Computed values

| Formula | Symmetry | Functional | Remark | Result |
|---|---|---|---|---|
| SrTa2O6 | P-31m | r2SCAN meta-GGA | - | avg. Bader vol. (Sr) 17.8 Å^3; avg. Bader vol. (Ta) 9.0 Å^3; avg. Bader vol. (O) 15.7 Å^3 |
| Nb4GaGe | P4/mcc | r2SCAN meta-GGA | - | average partial charge on niobium by Bader partitioning 0.60 e; average partial charge on gallium by Bader partitioning -1.12 e; average partial charge on germanium by Bader partitioning -1.26 e |
| La6Rh2In | C2/m | r2SCAN meta-GGA | - | 5d orbital population per La atom (occupied states) 2.2; centre of gravity of the occupied La 5d states with respect to the Fermi energy -1.55 eV; 4f orbital population per La atom (occupied states) 0.2; centre of gravity of the occupied La 4f states with respect to the Fermi energy -1.50 eV; 4d orbital population per Rh atom (occupied states) 8.2; centre of gravity of the occupied Rh 4d states with respect to the Fermi energy -2.71 eV |
| MnP2O8 | C2/c | r2SCAN+U | - | E_hull 128 meV atom⁻¹; ρ 2.98 g/cc |
| Rb4NaHg3F12 | Im-3m | r2SCAN meta-GGA | - | DOS at E_F with SOC 0.29 per eV per atom |
| Ti8CN4 | R-3m | r2SCAN meta-GGA | - | interband ε_2 at 3 eV 12; interband ε_2 at 5 eV 7.8 |
| SrErCuS3 | Cmcm | HSE06 hybrid DFT | 4f levels left out | computed direct gap E_g^dir 2.47 eV |
| Sr4Ag2Ga | R-3m | r2SCAN meta-GGA | - | L* 81; a* coordinate in CIELAB color space 4; color parameter b* 13; chroma C* 13 |